[DFT-r2SCAN] K3Pu2TiS6 (C2/m): average electron effective mass = 1.20 mₑ
[r2SCAN+U+rVV10] Ca5MnBr12 (C2/m): average electron effective mass = 2.70 mₑ
[DFT-r2SCAN] AgSO3 (P21/c): average electron effective mass = 1.30 mₑ
[DFT-r2SCAN] YbO(OH) (Pnma): average electron effective mass = 28.00 mₑ
[r2SCAN+U+rVV10] MgNi(OH)2Cl2 (P3m1): average electron effective mass = 5.00 mₑ
[DFT-r2SCAN] LiSrAuS2 (P2/c): average electron effective mass = 0.48 mₑ
[r2SCAN+rVV10] CdBr2·2H2O (C2/m): average electron effective mass = 0.34 mₑ
[DFT-r2SCAN] Na3Ca2AmO6 (C2/m): average electron effective mass = 5.70 mₑ